1. LiZnN in F-43m, (110) surface: r²SCAN specific surface energy 1.17 J/m^2
2. hexagonal Hf4Ag2AlN2(0001) slab in P6_3/mmc: r²SCAN (remark: on (0001), next to Ag) activation barrier Ea for dissociative adsorption of H2O(g) calculated with the r2SCAN functional 1.01 eV, activation barrier Ea for H2O(ads) dissociation calculated with the r2SCAN functional 1.33 eV, r2SCAN saddle-point energy for H2O dissociation 1.01 eV
3. monoclinic K4Ba8SbAs3O4 in Pm: HSE06 theoretical energy gap including spin-orbit interaction 1.07 eV
4. monoclinic La2BiO2(21-2) slab in P2_1/c: r²SCAN ionization potential 3.08 eV
5. hexagonal CsHf2Te3 in P-6m2: r²SCAN net magnetization 0.00 Bohr magnetons per atom
6. rhombohedral HfBe4C3 in R-3m: HSE06 theoretical bandgap 0.00 eV
7. Al3O4(OH) in C2, no spin: r²SCAN ΔEf -2.92 eV atom⁻¹
8. K2HgSnS4 in I-42m, (110) surface: r²SCAN+rVV10 (remark: may be polar) specific surface energy 0.97 J/m^2
9. SrP3 in C2/m: derived from HSE06, and from the study of doping limits (r²SCAN, against HSE06's band edges) width of the Fermi-level window between the doping limits 2.36 eV
10. KCu2SiS4 in Pbcm: r²SCAN maximum on-site magnetic moment 0.23 Bohr magnetons, magnetization 0.00 T, E(lowest non-FM order) − E(FM) -3 meV per magnetic atom
11. triclinic Ca4MgSn5F30 in P-1: r²SCAN interband spacing to the next-higher band at the electron band edge 1.07 eV, minimum splitting between the top two valence bands near the VBM 0.00 eV, minimum eigenvalue of the hole effective-mass tensor 12.55 mₑ, depth of the highest opposite-spin valence state below the valence band maximum 0.00 eV, energy separation between the highest and second-highest valence bands at the VBM k-point 0.02 eV
12. orthorhombic Mn2Pt5Cu in Cmmm: r²SCAN incompressibility 212 GPa